DFT results

Se₄TaW (P6̄m2)
functional: r²SCAN
remark: doubtful: it includes the strain energy of another functional's geometry
ΔE_f: -0.76 eV atom⁻¹

MoB4 (Immm)
functional: PET-MAD-S 1.6 (machine-learned potential)
ΔE_f: -0.19 eV atom⁻¹

Pb2Sn2S2TeSe (Pm), 1 + 1 superlattice
functional: GGA-PBEsol
ΔE_f: -0.44 eV atom⁻¹

GeHgO₃ (R3̄c)
functional: GGA-PBE
ΔE_f: -0.86 eV atom⁻¹

Cd₂Se₂TeZn (Imm2)
functional: GGA-PBE
ΔE_f: -0.56 eV atom⁻¹

hexagonal Na3Bi (P63/mmc)
functional: GGA-PBEsol
ΔE_f: -0.38 eV atom⁻¹
measured: formation enthalpy = -190.5 kJ/mol

Cd3HgSe2Te2 (P3m1)
functional: LDA
ΔE_f: -0.36 eV atom⁻¹

GeSe₄Sn (I4̄)
functional: r2SCAN+rVV10
remark: doubtful: it includes the strain energy of another functional's geometry
ΔE_f: -0.33 eV atom⁻¹

PdPtSi₂ (P2₁/m), superlattice period 1 + 1
functional: MACE-MPA-0 (machine-learned potential)
ΔE_f: -0.63 eV atom⁻¹

Al₄Cu₂NiRh (Pmm2)
functional: GGA-PBEsol
ΔE_f: -0.55 eV atom⁻¹

C₂CrFe (P6̄m2)
functional: LDA
remark: doubtful: it includes the strain energy of another functional's geometry
ΔE_f: 0.27 eV atom⁻¹

NbSe₂Te₂W (P3m1)
functional: LDA
ΔE_f: -0.44 eV atom⁻¹

GeNi₂Si (Pmn2₁)
functional: rSCAN
remark: doubtful: it includes the strain energy of another functional's geometry
ΔE_f: -0.35 eV atom⁻¹

GaInSb₂ (P3m1)
functional: MACE-MPA-0 (machine-learned potential)
ΔE_f: -0.13 eV atom⁻¹

AgAlCuPt (P4/mmm), superlattice period 2 + 2
functional: PET-OMAD-S (machine-learned potential)
ΔE_f: -0.39 eV atom⁻¹

Nb₂Re₄TaTi (P2₁/m), superlattice period 2 + 2
functional: MACE-MPA-0 (machine-learned potential)
ΔE_f: -0.21 eV atom⁻¹

Se₂Te₂VW (P3m1)
functional: r²SCAN
remark: doubtful: it includes the strain energy of another functional's geometry
ΔE_f: -0.43 eV atom⁻¹

CoMn₂NiSi₂ (P3̄m1), superlattice period 2 + 2
functional: GGA-PBEsol
ΔE_f: -0.49 eV atom⁻¹

MoWGe2Si2 (Cmm2), 2 + 2 superlattice
functional: WC
remark: doubtful: it includes the strain energy of another functional's geometry
ΔE_f: -0.28 eV atom⁻¹

TaNbMo2S8 (Pm), 2 + 2 superlattice
functional: r²SCAN
remark: doubtful: it includes the strain energy of another functional's geometry
ΔE_f: -1.07 eV atom⁻¹

GeS₂Sn (Cmc2₁)
functional: PET-OMAD-S (machine-learned potential)
ΔE_f: -0.37 eV atom⁻¹

GeTi (F4̄3m)
functional: LDA
remark: doubtful: it includes the strain energy of another functional's geometry
ΔE_f: 0.50 eV atom⁻¹

MoSeTe, nanosheet
functional: PET-MAD-S 1.6+D3(BJ) (machine-learned potential)
ΔE_f: -0.41 eV atom⁻¹

tungsten(IV) sulfide, nanosheet
functional: PBE+D3(BJ)
ΔE_f: -0.87 eV atom⁻¹